Calculated properties

With PBEsol, we obtain for a neutral Pb vacancy (site 1 of 2) in Pb3SnS4 (Pmn21) (32-atom cell, from the pure elements) a defect formation energy of 1.7 eV.

With r2SCAN+D3(BJ)-ATM, we obtain for neutral Ru$_{Ge}$ in Ru$_7$Zr$_4$Ge$_6$ (Im$\bar{3}$m, no. 229) (34-site supercell, all Δμ = 0 relative to the elemental phases) (remark: doubtful: it includes the strain energy of another functional's geometry) a defect formation energy of 1.7 eV.

With PBEsol, we obtain for a neutral Co vacancy (next to 8 Co and 4 Nb) in TaNbCo5Ni (P4/mmm) (32-atom cell, from the pure elements) a defect formation energy of 2.3 eV.

With r2SCAN, we obtain for neutral V$_{In}$ (site 3 of 5) in Al$_3$In$_5$Sb$_8$ (Pm, no. 6) (32-site supercell, all Δμ = 0 relative to the elemental phases) (remark: doubtful) a defect formation energy of 2.7 eV.